Calculated properties

[EAM (force field)] TiWNiAl5 (space group P2, monoclinic) (remark: doubtful: it relaxed to a cell whose proportions differ from the given one's by over 8%; without LO-TO splitting): highest-frequency Γ mode without LO–TO splitting = 328 cm⁻¹
[SevenNet-l3i5 (machine-learned potential)] Ru2VO6 (space group Cmmm, orthorhombic) (remark: doubtful: it relaxed to a cell whose proportions differ from the given one's by over 8%; without LO-TO splitting): highest-frequency Γ mode without LO–TO splitting = 590 cm⁻¹
[vdW-DF2] CdHg4S5 (space group I-4, tetragonal) (remark: without LO-TO splitting): highest-frequency Γ mode without LO–TO splitting = 243 cm⁻¹
[r2SCAN+D3(BJ)] C16H15 (space group P-1, triclinic), 1.5 GPa (remark: without LO-TO splitting): highest-frequency Γ mode without LO–TO splitting = 3206 cm⁻¹
[PET-MAD-S 1.6 (machine-learned potential)] CsSrBiBr6 (space group P-31c, trigonal) (remark: without LO-TO splitting): highest-frequency Γ mode without LO–TO splitting = 175 cm⁻¹
[PET-MAD-S 1.6 (machine-learned potential)] Pb5MgSe3S3 (space group P4/mmm) (remark: without LO-TO splitting): highest-frequency Γ mode without LO–TO splitting = 257 cm⁻¹
[MACE-MPA-0 (machine-learned potential)] CsAuS2O8 (space group P-1, triclinic) (remark: without LO-TO splitting): highest-frequency Γ mode without LO–TO splitting = 1214 cm⁻¹
[SevenNet-0 (machine-learned potential)] MnCr2SnO6 (space group R3, rhombohedral) (remark: without LO-TO splitting): highest-frequency Γ mode without LO–TO splitting = 619 cm⁻¹
[SevenNet-l3i5 (machine-learned potential)] BaIrPbO6 (space group P312, trigonal) (remark: without LO-TO splitting): highest-frequency Γ mode without LO–TO splitting = 647 cm⁻¹
[PET-OMAD-S (machine-learned potential)] ScAuAg (space group P4/mmm, tetragonal) (remark: without LO-TO splitting): highest-frequency Γ mode without LO–TO splitting = 232 cm⁻¹
[PBEsol] Fe5Ga (space group P4/mmm) (remark: without LO-TO splitting): highest-frequency Γ mode without LO–TO splitting = 287 cm⁻¹
[MACE-MPA-0 (machine-learned potential)] Ru2Cu7 (space group Immm, orthorhombic) (remark: without LO-TO splitting): highest-frequency Γ mode without LO–TO splitting = 215 cm⁻¹
[r²SCAN] Tl2SrZn2S4 (space group C2/m, monoclinic) (remark: without LO-TO splitting): highest-frequency Γ mode without LO–TO splitting = 301 cm⁻¹
[SevenNet-0 (machine-learned potential)] In5Ga3Sb8 (space group C2/m, monoclinic) (remark: without LO-TO splitting): highest-frequency Γ mode without LO–TO splitting = 111 cm⁻¹
[r²SCAN] Cd2SeTe (space group P-4m2, tetragonal), uniaxial strain ∥ [100]: +1% (remark: without LO-TO splitting): highest-frequency Γ mode without LO–TO splitting = 165 cm⁻¹
[SevenNet-0 (machine-learned potential)] Mo15Co (space group Pm-3m) (remark: without LO-TO splitting): highest-frequency Γ mode without LO–TO splitting = 199 cm⁻¹
[r²SCAN] Ga2AsTe (space group P63/mmc) (remark: without LO-TO splitting): highest-frequency Γ mode without LO–TO splitting = 181 cm⁻¹
[PBEsol] PtIrCu2Al2 (space group Fmm2, orthorhombic) (remark: without LO-TO splitting): highest-frequency Γ mode without LO–TO splitting = 395 cm⁻¹
[PET-OMat-S (machine-learned potential)] Pb4GeS2Se3 (space group R3m, rhombohedral) (remark: without LO-TO splitting): highest-frequency Γ mode without LO–TO splitting = 220 cm⁻¹
[PET-OMat-S (machine-learned potential)] Rh4Ni (space group R-3m) (remark: without LO-TO splitting): highest-frequency Γ mode without LO–TO splitting = 253 cm⁻¹
[PBEsol] Cs2TcFCl5 (space group I4mm, tetragonal) (remark: without LO-TO splitting): highest-frequency Γ mode without LO–TO splitting = 530 cm⁻¹
[PBEsol] HgZnSSe (space group R3m, rhombohedral) (remark: without LO-TO splitting): highest-frequency Γ mode without LO–TO splitting = 270 cm⁻¹
[PET-OMAD-S (machine-learned potential)] Bi3In3ZrTe8 (space group R-3m) (remark: without LO-TO splitting): highest-frequency Γ mode without LO–TO splitting = 162 cm⁻¹
[PET-OMat-S (machine-learned potential)] V4O5 (space group I4/m, tetragonal) (remark: without LO-TO splitting): highest-frequency Γ mode without LO–TO splitting = 449 cm⁻¹